Calculated properties

* rock salt Al0.75Sc0.25N with Mg on 2.08% of the cation sites and Hf on 2.08% of the cation sites, stress-free, one quasi-random Al34Sc12HfMgN48 cell: PBEsol (remark: the same calculation in r2SCAN+rVV10 missed its lab check) ΔE vs. wurtzite (B4) 64.4 meV per formula unit